compound, system, theory, remark, net spin on the atom (in its Voronoi cell) [electrons]
zinc-blende Si0.5Ge0.5, "complex formed by Ga incorporated on the Si sublattice and Ga incorporated on the Si sublattice, an ordered alloy, charge -1, spin 1/2, about C2v symmetry, nucleus: Ga with 4 Ge at 2.42 to 2.45 Å, part of the defect, 2.44 Å from the atom with the most spin, mean of 2 alike", DD-PBE0 on HSE06 geometries, the cell is far too small for this state, 0.042